Mn3Ni20P6 (#225)
functional: DFT (r2SCAN)
highest lattice vibrational frequency: 465 cm⁻¹
average phonon frequency: 227 cm⁻¹
Debye temperature from the mean phonon frequency: 435 K
largest frequency gap in the phonon band structure: 86 cm⁻¹
zero-point energy correction: 42.1 meV per atom
cV(298 K): 0.422 kJ/(kg K)

EuPPd (#194)
functional: DFT (r2SCAN)
highest lattice vibrational frequency: 324 cm⁻¹
average phonon frequency: 151 cm⁻¹
Debye temperature from the mean phonon frequency: 289 K
largest frequency gap in the phonon band structure: 125 cm⁻¹
zero-point energy correction: 28.1 meV per atom
cV(298 K): 0.244 kJ/(kg K)